Calculated properties

Mn substituting for Al at the metastable Σ5 (310)[001] symmetric tilt grain boundary in θ-CuAl2 (1 solute atom per 0.91 nm²) was studied in PBEsol (remark: not checked against measurements), where its solute segregation energy to the energetically preferred site from a substitutional site in bulk CuAl2 (negative if bound) equals -0.53 eV.